Computed values

Calculations on a sheet of V₂MoO₈ (uniaxially strained by +1% along a shortest lattice vector) with DFT (LDA) yield a hole conductivity effective mass (directional harmonic mean) of 5.843 mₑ. Calculations on Mo₃WS₈ (space group Pmm2) ((010) in-plane biaxial strain of +1.6%) with rev-vdW-DF2 yield a hole conductivity effective mass (directional harmonic mean) of 0.625 mₑ. With DFT (PBE), we obtain for Rb₂WO₄ (rubidium tungstate) (space group Fd3̄m) a hole conductivity effective mass (directional harmonic mean) of 3.356 mₑ. With PBE+D4, we obtain for MgCdZn₂O₄ (space group Amm2) (+0.75% [010] uniaxial strain) a hole conductivity effective mass (directional harmonic mean) of 0.501 mₑ, a strain energy of 0.222 meV/atom and an applied uniaxial stress (σ > 0 for tension) of 0.687 GPa. With DFT (PBEsol), we obtain for In₂AlGaO₆ (space group R3) (+2.25% shear deformation between [11̄00] and [0001]) (remark: doubtful) a hole conductivity effective mass (directional harmonic mean) of 1.653 mₑ. With DFT (PBE), we obtain for Zn₃SSeTe (space group P3m1) ((0001) in-plane biaxial strain of -0.75%) (remark: doubtful: the gap is so narrow that the bands may be inverted) a hole conductivity effective mass (directional harmonic mean) of 0.205 mₑ. Calculations on HfZr₃Se₈ (space group P4̄m2) with DFT (r2SCAN) (remark: doubtful) yield a hole conductivity effective mass (directional harmonic mean) of 0.525 mₑ. With LAK, we obtain for PbSiCl₆ (space group C2) a hole conductivity effective mass (directional harmonic mean) of 2.173 mₑ. Calculations on Mo4S4SeTe3 (space group Pm) (+1% biaxial strain in the (001) plane) with r2SCAN+D3(BJ) yield a hole conductivity effective mass (directional harmonic mean) of 1.061 mₑ, a strain energy of 2.709 meV/atom and an average in-plane stress (σxx + σyy)/2 (tensile > 0) of 2.093 GPa. Calculations on ScInAlN₃ (space group P3m1) ((101̄0) in-plane biaxial strain of -2.25%) with DFT (PBE) yield a hole conductivity effective mass (directional harmonic mean) of 0.679 mₑ. Calculations on LaY2ScO6 (space group Cm) with DFT (PBE) (remark: doubtful) yield a hole conductivity effective mass (directional harmonic mean) of 1.892 mₑ. With rev-vdW-DF2, we obtain for In₃AlP₄ (space group Pm) a hole conductivity effective mass (directional harmonic mean) of 0.219 mₑ. Calculations on a sheet of Cu₂WS₂Se₂ (biaxially strained in plane by +0.8%) with GLLB-SC yield a hole conductivity effective mass (directional harmonic mean) of 0.518 mₑ. With DFT (r2SCAN), we obtain for YSiGeNbO8 (space group I-4m2) a hole conductivity effective mass (directional harmonic mean) of 2.986 mₑ. With DFT (LDA), we obtain for PbZrO3 (space group Amm2) (-3% biaxial strain in the (001) plane) a hole conductivity effective mass (directional harmonic mean) of 0.576 mₑ. With PW91, we obtain for 2H-gallium(III) phosphide (+2.4% strain along the [112̄0] axis, no transverse cell relaxation) a hole conductivity effective mass (directional harmonic mean) of 0.249 mₑ. When unstrained GaP (F-43m) is measured, the hole mass is 0.5 m_e (mean value). With PBE+U, we obtain for K₂AgSb (space group Cmcm) a hole conductivity effective mass (directional harmonic mean) of 1.321 mₑ. Calculations on cubic calcium titanium oxide with DFT (PBE) (remark: doubtful) yield a hole conductivity effective mass (directional harmonic mean) of 1.176 mₑ. With rev-vdW-DF2, we obtain for Mg2CdGeO4 (space group P4mm) a hole conductivity effective mass (directional harmonic mean) of 1.346 mₑ. With WC, we obtain for BaTiO3 (space group C2221) (+1% uniaxial strain along [001]) a hole conductivity effective mass (directional harmonic mean) of 1.777 mₑ. Calculations on a sheet of PbO (lead monoxide) (uniaxial strain of +1.2% in the sheet plane, transverse to the shortest primitive vector) with GLLB-SC yield a hole conductivity effective mass (directional harmonic mean) of 2.550 mₑ. With DFT (r2SCAN), we obtain for Si₂GeO₆ (space group C222) (remark: doubtful) a hole conductivity effective mass (directional harmonic mean) of 2.992 mₑ. Calculations on GeSi₅N₈ (space group Pm) ((001) in-plane biaxial strain of -1.5%) with GFN1-xTB (tight binding) yield a hole conductivity effective mass (directional harmonic mean) of 1.893 mₑ, a strain energy of 5.309 meV/atom and an average in-plane stress (σxx + σyy)/2 (tensile > 0) of -4.957 GPa. With DFT (PBE), we obtain for Cd4HgTe5 (space group P3m1) a hole conductivity effective mass (directional harmonic mean) of 0.160 mₑ.